Simulation summary

Calculations on a surface Rh atom (bonded to 9 Rh, and to Br of the adsorbate; 0.1 Å above the adsorbate-free surface's top heavy atom) beside intact adsorbed HBr on clean (111) surface of rhodium (coverage 1.01 per nm²) with PBEsol ΔSCF on r²SCAN+rVV10 geometries (remark: at best metastable, as a reacted form is lower) yield a Rh 3d5/2 core-level binding energy relative to E$_F$ (calibrated against one experimental peak) of 306.93 eV and a Rh 3d5/2 core-level shift with respect to the substrate line of -0.29 eV.